Formula  Space group  System  Method  Remark  Result
Ru3Mo3Ni2  P4mm, #99  -  r2SCAN  -  cell volume per atom 13.6 Å³/atom
Mo2SeTe3  -  neutral Te vacancy (site 1 of 3) in a sheet, 36-atom cell, from the pure elements  r2SCAN  -  formation energy 2.53 eV
ZrRh8Sb2  Immm  (001) surface, 6.1 Å film  PET-OMAD-S (machine-learned potential)  -  surface energy per unit area 1.86 J/m^2
Nb6Cu7 (10-11)  R-3m, #166  4.2 Å film  HISS  -  work function Φ 3.96 eV
SrMg2Pt  Cmcm, #63  -  PET-MAD-S 1.6 (machine-learned potential)  -  lowest zone-centre optic mode frequency (negative when imaginary) 51.19 cm^-1
LuY2Fe9  R-3m, #166  -  r2SCAN  -  net magnetic moment μ 1.63 μ_B/atom
Zn4PS2Cl  I4/mmm, #139  -  r2SCAN  -  near-Fermi-level density of states (DOS, window half-width ≈ 0.4 eV) 0.117 states/eV per atom
Bi3GaS3Te2Se  Pm, #6  -  r2SCAN+rVV10  doubtful  me* 0.43 m₀